First-principles data

crystal  symmetry  case  method  calculated band gap [eV]
orthorhombic ordered Sc0.25Ga0.5Al0.25N  Cmmm  +3% biaxial strain in the (010) plane, other dimensions held  TPSS  0.2